Relaxed structures from a DFT study of the Al vacancy at the perfect basal screw dislocation in AlN (P63mc)

They can include metastable forms and reference structures, such as a clean host or a free molecule. Learned potentials proposed many of the starting structures, and made any amorphous part.

The defect in the dipole's cell (Al287N288, charge +3), relaxed in r2SCAN:
575
Lattice="16.2484 -14.9327 1.5532 16.1962 14.9327 -1.5536 0 0 12.4276" pbc="T T T"
N 22.72 7.215 -0.7
Al 10.144 7.73 -0.566
Al 20.927 7.798 -0.521
N 20.941 9.688 -0.476
N 20.907 4.733 -0.45
Al 11.945 5.266 -0.383
N 11.937 7.165 -0.424
N 17.335 7.189 -0.393
Al 15.544 7.763 -0.366
N 15.55 9.659 -0.351
Al 11.961 10.212 -0.415
Al 17.344 10.257 -0.361
N 15.534 4.69 -0.303
Al 17.32 5.299 -0.336
N 17.333 12.153 -0.282
N 11.922 2.195 -0.178
N 17.296 2.2 -0.189
Al 15.508 2.795 -0.169
Al 15.548 12.73 -0.242
N 15.52 -0.3 0.096
Al 11.951 0.292 0.145
Al 17.277 0.306 0.05
N 3.764 2.209 0.197
Al 29.035 2.788 0.234
Al 15.542 -2.198 0.256
N 10.195 -0.296 0.343
N 11.96 -2.791 0.351
Al 20.978 -2.168 0.374
Al 10.176 -2.181 0.496
N 25.279 2.166 0.515
Al 7.435 2.791 0.525
N 10.156 -5.258 0.621
Al 24.911 0.298 0.615
N 7.43 4.688 0.595
Al 25.41 5.299 0.625
Al 22.76 -4.67 0.698
N 22.79 -2.745 0.701
Al 23.526 2.845 0.786
Al 23.634 7.799 0.837
Al 6.539 -4.653 0.91
N 23.607 4.713 0.852
N 26.409 -5.299 0.978
N 6.527 -2.755 0.953
Al 9.216 5.255 0.965
N 9.208 7.16 0.96
N 20.025 7.21 1.05
Al 26.451 -2.212 1.139
Al 20.001 5.328 1.107
Al 12.854 7.742 1.133
N 12.861 9.637 1.134
Al 20.035 10.271 1.098
N 28.214 -2.822 1.237
Al 4.739 -2.186 1.17
N 9.173 2.197 1.232
N 19.969 2.227 1.236
N 12.849 4.683 1.191
N 18.22 4.709 1.22
Al 14.641 5.274 1.24
N 14.644 7.17 1.187
Al 18.232 7.785 1.153
N 18.241 9.676 1.181
Al 14.654 10.238 1.203
Al 6.48 0.335 1.31
Al 18.179 2.819 1.334
N 14.646 12.136 1.294
Al 18.238 12.746 1.278
N 4.721 -0.289 1.383
N 26.46 -0.333 1.417
N 14.621 2.196 1.408
Al 12.833 2.787 1.361
N 31.771 -0.303 1.467
Al 1.121 0.303 1.478
Al 19.961 0.343 1.505
Al 28.188 0.299 1.462
N 18.224 -0.294 1.605
Al 14.632 0.296 1.635
N 14.619 -12.753 1.698
Al 18.232 -12.13 1.719
N 12.862 -0.298 1.717
N 14.652 -2.788 1.828
Al 18.249 -2.197 1.815
N 28.096 2.192 1.767
Al 4.672 2.812 1.792
N 12.843 -10.261 1.945
N 18.239 -10.231 1.86
Al 14.64 -9.652 1.877
Al 20.03 -9.636 1.944
N 14.636 -7.761 1.93
Al 18.237 -7.159 1.942
N 18.255 -5.26 1.923
Al 14.644 -4.682 1.918
N 20.062 -2.762 1.928
Al 12.86 -2.193 1.877
Al 9.219 0.279 1.89
N 20.035 -7.738 2.031
Al 12.844 -7.165 2.002
N 12.853 -5.275 2.002
Al 20.045 -4.669 1.999
N 6.43 2.192 1.952
Al 26.304 2.797 2.006
N 9.24 -2.759 2.096
N 26.327 4.677 2.141
Al 6.487 5.263 2.134
N 9.228 -7.746 2.176
Al 9.247 -4.656 2.188
N 23.98 -0.337 2.186
Al 23.663 -7.182 2.263
N 23.687 -5.264 2.256
Al 23.743 -2.224 2.307
N 7.454 -5.24 2.44
N 22.624 2.286 2.44
Al 22.711 5.309 2.442
N 22.728 7.197 2.408
Al 25.495 -4.728 2.515
Al 7.458 -2.172 2.497
Al 10.148 7.712 2.518
N 25.512 -2.833 2.631
Al 22.477 0.487 2.623
N 10.152 4.686 2.562
Al 20.934 7.794 2.589
N 20.944 9.685 2.631
N 3.828 -2.768 2.722
N 7.504 -0.277 2.714
Al 20.839 2.881 2.745
N 20.909 4.746 2.66
Al 11.948 5.26 2.721
N 11.942 7.157 2.678
N 17.338 7.186 2.715
Al 15.547 7.761 2.737
N 15.553 9.656 2.749
Al 11.962 10.2 2.678
Al 17.346 10.258 2.744
Al 29.112 -2.215 2.821
Al 10.148 2.794 2.773
N 15.54 4.687 2.804
Al 17.326 5.295 2.775
N 17.338 12.154 2.824
N 11.925 2.196 2.931
N 17.313 2.201 2.922
Al 15.52 2.791 2.94
Al 15.554 12.73 2.859
N 2.024 -0.288 3.002
N 29.094 -0.312 2.998
Al 3.807 0.32 2.984
Al 30.881 0.293 3.041
N 20.927 -0.275 3.14
Al 17.327 0.305 3.149
Al 25.544 0.259 3.116
N 17.323 -12.732 3.245
N 15.554 -0.295 3.198
Al 15.537 -12.141 3.269
Al 11.956 0.294 3.256
N 3.761 2.212 3.304
Al 29.04 2.792 3.33
N 15.539 -10.248 3.413
Al 17.334 -9.645 3.419
N 17.353 -2.779 3.382
Al 15.553 -2.193 3.36
N 20.939 -10.222 3.495
Al 11.934 -9.654 3.525
N 17.334 -7.749 3.486
Al 15.539 -7.164 3.481
N 15.55 -5.269 3.472
Al 17.339 -4.676 3.463
N 11.962 -2.789 3.461
Al 20.978 -2.193 3.487
N 10.198 -0.292 3.454
N 11.934 -7.762 3.561
Al 20.944 -7.163 3.598
N 20.967 -5.252 3.575
Al 11.953 -4.679 3.562
Al 10.177 -2.178 3.606
N 25.391 2.137 3.569
Al 7.434 2.801 3.633
Al 10.145 -7.15 3.713
N 10.157 -5.258 3.728
N 7.427 4.706 3.706
Al 25.429 5.297 3.728
N 22.735 -7.769 3.779
Al 22.757 -4.673 3.775
N 22.78 -2.744 3.83
Al 23.626 2.811 3.949
Al 23.641 7.797 3.941
Al 6.539 -4.647 4.019
N 23.641 4.691 3.966
N 26.414 -5.326 4.064
N 6.526 -2.751 4.061
Al 9.22 5.255 4.071
N 9.213 7.165 4.064
Al 26.431 -2.27 4.238
Al 20.009 5.33 4.225
N 20.028 7.21 4.159
Al 12.862 7.729 4.23
N 12.873 9.627 4.23
Al 20.038 10.268 4.205
N 28.212 -2.833 4.348
Al 4.739 -2.183 4.276
N 9.172 2.208 4.34
N 12.852 4.684 4.299
N 18.23 4.704 4.329
Al 14.647 5.269 4.347
N 14.65 7.165 4.292
Al 18.235 7.783 4.26
N 18.243 9.674 4.286
Al 14.668 10.23 4.304
Al 6.48 0.34 4.413
N 19.993 2.221 4.354
Al 18.198 2.811 4.45
N 14.658 12.129 4.401
Al 18.244 12.745 4.384
N 4.721 -0.285 4.487
N 14.63 2.195 4.515
Al 12.84 2.786 4.469
N 26.472 -0.38 4.581
N 31.785 -0.303 4.569
Al 1.129 0.304 4.582
Al 28.226 0.279 4.589
N 18.25 -0.292 4.72
Al 14.657 0.295 4.741
Al 19.997 0.339 4.677
N 14.628 -12.744 4.806
Al 18.227 -12.13 4.823
N 12.878 -0.294 4.825
N 14.662 -2.784 4.935
Al 18.252 -2.191 4.925
N 28.135 2.171 4.884
Al 4.673 2.819 4.897
N 18.234 -10.233 4.966
Al 14.64 -9.651 4.982
Al 20.026 -9.64 5.045
N 14.64 -7.759 5.035
Al 18.23 -7.16 5.046
N 18.242 -5.261 5.028
Al 14.65 -4.679 5.025
N 20.054 -2.773 5.038
Al 12.867 -2.19 4.984
Al 9.218 0.285 4.999
N 12.842 -10.254 5.052
N 20.028 -7.745 5.129
Al 12.846 -7.166 5.106
N 12.858 -5.275 5.108
Al 20.027 -4.678 5.099
N 6.43 2.199 5.058
Al 26.36 2.792 5.093
N 9.239 -2.759 5.202
N 26.348 4.671 5.242
N 9.235 -7.748 5.284
Al 23.658 -7.219 5.346
N 23.671 -5.317 5.334
Al 9.248 -4.656 5.295
Al 6.489 5.277 5.25
N 7.456 -5.242 5.545
Al 23.709 -2.251 5.467
Al 22.731 5.31 5.542
N 22.733 7.198 5.509
Al 25.473 -4.809 5.58
Al 7.457 -2.169 5.604
N 22.667 2.253 5.561
Al 10.155 7.707 5.62
N 25.482 -2.926 5.702
N 10.15 4.704 5.675
Al 20.939 7.791 5.698
N 20.945 9.683 5.74
N 3.832 -2.77 5.828
N 23.912 -0.48 5.816
N 7.501 -0.273 5.82
N 20.929 4.74 5.767
Al 11.951 5.263 5.828
N 11.946 7.166 5.784
N 17.342 7.181 5.821
Al 15.552 7.754 5.844
Al 12.001 10.155 5.783
Al 29.13 -2.237 5.912
Al 10.146 2.805 5.882
Al 20.88 2.87 5.86
N 15.545 4.685 5.912
Al 17.333 5.288 5.884
N 15.557 9.65 5.855
Al 17.352 10.254 5.851
N 17.348 12.149 5.93
N 11.921 2.201 6.034
N 17.326 2.198 6.034
Al 15.532 2.787 6.049
Al 15.569 12.725 5.965
N 2.033 -0.288 6.106
N 29.128 -0.336 6.112
Al 3.813 0.323 6.089
Al 25.486 0.282 6.087
Al 30.921 0.289 6.143
Al 22.523 0.51 6.133
N 15.579 -0.291 6.313
N 20.912 -0.298 6.303
Al 17.367 0.304 6.274
N 17.324 -12.732 6.354
Al 15.539 -12.139 6.375
Al 11.953 0.296 6.357
N 3.764 2.217 6.41
Al 29.047 2.792 6.441
N 15.537 -10.247 6.523
Al 17.333 -9.645 6.527
N 17.365 -2.771 6.498
Al 15.562 -2.191 6.471
N 20.942 -10.209 6.604
Al 11.946 -9.651 6.632
N 17.336 -7.749 6.595
Al 15.54 -7.163 6.588
N 15.554 -5.268 6.581
Al 17.344 -4.672 6.576
N 11.961 -2.79 6.564
Al 20.955 -2.203 6.601
N 10.196 -0.292 6.558
N 11.94 -7.762 6.669
Al 20.914 -7.187 6.706
N 20.911 -5.29 6.683
Al 11.955 -4.68 6.667
Al 10.177 -2.178 6.711
N 25.442 2.12 6.66
Al 7.435 2.806 6.739
Al 10.151 -7.149 6.82
N 10.159 -5.257 6.833
Al 22.688 -4.793 6.817
N 7.43 4.715 6.813
Al 25.45 5.292 6.834
N 22.737 -7.732 6.9
N 22.71 -2.9 6.907
Al 23.647 7.788 7.046
Al 6.541 -4.65 7.127
Al 23.657 2.839 7.068
N 23.668 4.722 7.058
N 26.422 -5.308 7.169
N 6.527 -2.753 7.167
Al 26.421 -2.586 7.249
Al 9.216 5.278 7.183
N 9.208 7.217 7.176
Al 20.019 5.312 7.336
N 20.03 7.199 7.266
Al 12.863 7.725 7.348
Al 20.038 10.268 7.312
N 28.225 -2.852 7.447
Al 4.74 -2.183 7.383
N 9.171 2.208 7.443
N 12.85 4.689 7.406
N 18.236 4.696 7.438
N 14.651 7.167 7.399
Al 18.238 7.778 7.367
N 12.874 9.626 7.35
N 18.244 9.671 7.395
Al 14.678 10.221 7.415
Al 6.481 0.341 7.52
N 20.014 2.198 7.46
Al 14.646 5.27 7.451
N 14.674 12.116 7.502
Al 18.245 12.743 7.495
N 4.721 -0.285 7.594
N 14.619 2.196 7.614
Al 12.834 2.791 7.572
Al 18.223 2.798 7.561
N 26.548 -0.408 7.663
N 31.81 -0.307 7.675
Al 1.147 0.305 7.688
Al 28.396 0.285 7.703
Al 14.641 0.297 7.834
N 14.633 -12.751 7.922
Al 18.229 -12.13 7.929
N 12.867 -0.295 7.924
N 18.298 -0.281 7.871
Al 20.107 0.324 7.9
N 14.656 -2.788 8.036
Al 18.262 -2.182 8.049
N 28.128 2.131 8.005
Al 4.674 2.818 8.007
N 18.233 -10.233 8.073
Al 14.642 -9.651 8.092
N 14.638 -7.761 8.142
N 18.251 -5.259 8.141
Al 14.647 -4.682 8.13
Al 12.864 -2.191 8.088
Al 9.217 0.283 8.104
N 12.842 -10.263 8.169
Al 20.024 -9.644 8.16
N 20.025 -7.751 8.25
Al 12.846 -7.167 8.215
Al 18.231 -7.158 8.158
N 12.855 -5.277 8.216
Al 20.036 -4.664 8.232
N 20.072 -2.749 8.178
N 6.431 2.199 8.162
Al 26.332 2.735 8.234
N 9.239 -2.76 8.308
N 9.248 -7.751 8.392
Al 9.249 -4.657 8.4
N 26.343 4.631 8.364
Al 6.49 5.279 8.359
Al 23.648 -7.176 8.476
N 23.66 -5.174 8.479
Al 23.661 -2.922 8.48
N 22.74 2.28 8.592
Al 22.722 5.304 8.636
N 22.729 7.198 8.611
N 7.459 -5.247 8.651
Al 25.532 -4.877 8.741
Al 7.458 -2.17 8.71
N 25.492 -2.948 8.789
N 25.967 -0.297 8.799
N 10.15 4.703 8.774
Al 10.155 7.717 8.769
Al 20.938 7.79 8.802
N 20.945 9.683 8.846
N 3.832 -2.771 8.936
N 7.5 -0.275 8.927
Al 20.958 2.803 8.938
N 20.931 4.712 8.876
Al 11.949 5.266 8.938
N 11.945 7.168 8.896
N 17.338 7.182 8.926
Al 11.996 10.174 8.908
Al 29.157 -2.249 9.028
Al 10.144 2.803 8.985
N 15.536 4.69 9.018
Al 17.325 5.291 8.981
Al 15.548 7.756 8.955
N 15.554 9.652 8.971
Al 17.349 10.253 8.96
N 17.343 12.149 9.039
N 11.92 2.201 9.14
N 17.297 2.2 9.128
Al 15.512 2.794 9.148
Al 15.563 12.725 9.08
N 29.211 -0.352 9.21
N 2.032 -0.29 9.221
Al 3.814 0.321 9.199
Al 17.298 0.307 9.348
Al 30.966 0.293 9.26
N 15.534 -0.299 9.404
N 17.33 -12.732 9.463
Al 15.546 -12.136 9.486
Al 11.951 0.295 9.462
N 3.765 2.213 9.517
N 15.539 -10.247 9.631
Al 17.335 -9.644 9.635
N 17.346 -2.79 9.594
Al 15.549 -2.197 9.573
N 21.046 -0.249 9.612
Al 29.045 2.792 9.562
N 20.944 -10.211 9.714
Al 11.937 -9.661 9.747
N 17.334 -7.749 9.704
Al 15.537 -7.167 9.697
N 15.546 -5.274 9.687
Al 17.335 -4.682 9.681
N 11.96 -2.79 9.669
Al 20.99 -2.143 9.74
N 10.195 -0.294 9.663
N 11.937 -7.771 9.779
Al 20.924 -7.181 9.82
N 20.94 -5.28 9.804
Al 11.954 -4.679 9.774
Al 10.176 -2.18 9.817
Al 7.433 2.8 9.845
Al 10.152 -7.148 9.929
N 10.159 -5.258 9.941
N 25.337 2.234 9.888
N 7.429 4.704 9.917
Al 25.437 5.287 9.949
N 22.744 -7.729 10.006
N 26.565 -0.451 10.018
Al 22.703 -4.762 10.098
N 22.769 -2.826 10.064
Al 24.92 0.49 10.148
Al 23.551 2.909 10.103
Al 6.542 -4.654 10.232
N 23.634 4.764 10.191
Al 23.641 7.785 10.151
N 26.426 -5.3 10.321
N 6.528 -2.756 10.274
Al 9.22 5.257 10.294
N 9.218 7.164 10.29
Al 26.442 -2.46 10.355
Al 20.008 5.31 10.419
N 20.027 7.199 10.368
Al 20.035 10.269 10.418
N 28.231 -2.846 10.541
Al 4.74 -2.185 10.491
N 9.171 2.204 10.549
N 19.944 2.207 10.55
N 12.847 4.687 10.513
N 18.218 4.712 10.541
N 14.645 7.17 10.509
Al 12.857 7.737 10.464
Al 18.234 7.778 10.472
N 12.867 9.635 10.467
N 18.242 9.671 10.503
Al 14.663 10.233 10.528
Al 6.48 0.337 10.629
Al 18.173 2.826 10.649
Al 14.641 5.274 10.56
N 14.649 12.133 10.611
Al 18.241 12.744 10.603
N 4.721 -0.288 10.703
Al 28.307 0.282 10.729
N 14.617 2.196 10.723
Al 12.83 2.79 10.681
N 31.803 -0.308 10.803
Al 1.142 0.304 10.808
N 18.137 -0.319 10.946
Al 14.632 0.295 10.944
Al 19.827 0.327 10.883
N 14.635 -12.748 11.029
Al 18.232 -12.129 11.039
N 12.861 -0.297 11.031
N 14.652 -2.79 11.144
Al 18.233 -2.216 11.145
N 28.081 2.136 11.091
Al 4.673 2.813 11.114
N 18.237 -10.232 11.181
Al 14.642 -9.654 11.201
N 18.242 -5.265 11.249
Al 14.644 -4.684 11.238
Al 12.86 -2.192 11.195
Al 9.217 0.28 11.21
N 12.841 -10.265 11.278
Al 20.028 -9.64 11.271
N 14.636 -7.763 11.251
Al 12.844 -7.167 11.322
Al 18.232 -7.162 11.267
N 12.853 -5.278 11.322
Al 20.026 -4.673 11.338
N 20.047 -2.779 11.266
Al 22.253 0.415 11.272
N 6.43 2.193 11.269
N 20.031 -7.744 11.361
N 9.239 -2.761 11.415
Al 26.306 2.786 11.405
N 9.244 -7.754 11.496
Al 9.247 -4.659 11.508
N 23.96 -0.327 11.455
N 26.339 4.665 11.488
Al 6.49 5.266 11.466
Al 23.672 -7.196 11.604
N 23.7 -5.282 11.605
Al 23.748 -2.237 11.603
N 22.603 2.242 11.674
N 7.457 -5.249 11.758
Al 7.458 -2.172 11.817
Al 22.697 5.335 11.755
Al 25.498 -4.735 11.864
N 25.535 -2.797 11.919
N 10.153 4.685 11.884
N 3.83 -2.77 12.043
N 7.502 -0.277 12.034
Al 20.835 2.856 12.042
Al 29.117 -2.235 12.145
Al 10.146 2.795 12.095
N 2.031 -0.291 12.332
N 29.072 -0.334 12.294
Al 3.812 0.318 12.308
N 20.937 -0.255 12.45
Al 30.883 0.284 12.362
N 17.33 -12.732 12.57
Al 15.546 -12.14 12.598
N 15.541 -10.249 12.738
Al 17.335 -9.644 12.743
N 17.34 -2.789 12.709
N 20.942 -10.22 12.82
N 17.333 -7.75 12.811
Al 15.537 -7.166 12.804
N 15.545 -5.274 12.795
Al 17.334 -4.683 12.791
Al 11.936 -9.649 12.856
N 11.935 -7.762 12.885
Al 20.947 -7.163 12.926
N 20.975 -5.254 12.898
Al 11.952 -4.68 12.881
Al 10.145 -7.149 13.035
N 22.742 -7.761 13.115
